Calculated properties

When the TS of the protolysis Hf(CH3O)3F(g) + CH3OH(g) → Hf(CH3O)4(g) + HF(g) (singlet path) is calculated with ωB97X-D3(BJ), the length of the developing hydrogen–fluorine bond is 1.06 Å and the MBO of the forming H–F bond is 0.64.

We ran ωB97X-D3(BJ) on the pre-reaction complex of the gas-phase protolysis WOF4 + CH3SH → WO(CH3S)F3 + HF (singlet) and found that its separation of the hydrogen and fluorine atoms between which the reaction forms a bond is 2.83 Å and its H–F Mayer BO (bond made in the reaction) is 0.00.

When the TS of the protolysis MoF5I(g) + HI(g) → MoF4I2(g) + HF(g) (singlet path) is calculated with ωB97X-D3(BJ), the length of the developing hydrogen–fluorine bond is 1.30 Å and the MBO of the forming H–F bond is 0.26.

When the gas-phase proton-transfer ligand exchange between RuOF4 and (CH3)2NNH2 forming RuO(CH3N(CH3)NH)F3 + HF is calculated with ωB97X-D3(BJ), the H-F distance (new bond, second product) is 0.93 Å and the Mayer bond order of the new H-F bond in the second product is 0.97.